Calculated properties

- orthorhombic Sn2CuSr (Cmcm, #63), single ruthenium impurity atom: r2SCAN meta-GGA (remark: it replaces Cu; with a chemical potential of -0.06 eV for the replaced atom) ΔH_sol (elemental solute reference) 0.19 eV
- beta-Sn (I41/amd, #141), single aluminum impurity atom: r2SCAN meta-GGA (remark: it replaces Sn) ΔH_sol (elemental solute reference) 0.38 eV, ΔV -9.7 Å³ per solute atom, strongest solute–vacancy binding energy among neighboring sites -0.07 eV